| crystal | space group | theory | result |
|---|---|---|---|
| PaCl₃F₂ | C2/m | r2SCAN+rVV10 | computed band gap 2.74 eV |
| RbCd₂Zn₂Sb₃ | R3̄m | r2SCAN+rVV10 | total magnetic moment per atom 0.00 μB per atom |
| Ra2PdTeO6 | C2/m | r2SCAN meta-GGA | calculated density 8.31 g/cc; cohesion energy 4.47 eV/atom |
| Ti₅Be₂B₄ | Immm | r2SCAN meta-GGA | ΔHf -0.69 eV/atom |
| Li₂Co₃S₄ | C2/c | r2SCAN meta-GGA | calculated density 3.20 g/cc; energy above the convex hull of competing phases 99 meV/atom; cohesion energy 3.98 eV/atom |
| Ca₃Co₃Fe₂O₁₂ | Ia3̄d | r2SCAN+U | maximum local magnetic moment 3.83 μ_B; saturation magnetization 0.25 T; E(lowest non-FM order) − E(FM) -307 meV per magnetic atom |
| SrPb2I6 | P-31m | HSE06 hybrid DFT | computed band gap 3.47 eV |
| Li₈ON₂ | R3̄m | HSE06 hybrid DFT | ΔHf -0.77 eV/atom |
| K₂ThBi₂ | R3̄m | r2SCAN+rVV10 | ΔHf -0.46 eV/atom |
| TaNCl | Pmmn | r2SCAN+rVV10 | total magnetic moment per atom 0.00 μB per atom |
| K2MnO2 | Ibam | r2SCAN meta-GGA | computed minimum direct energy gap 1.40 eV |
| Sr₂CdBr₆ | R3̄m | vdW-DF3-opt2 | calculated density 4.25 g/cc; energy above the convex hull of competing phases 71 meV/atom |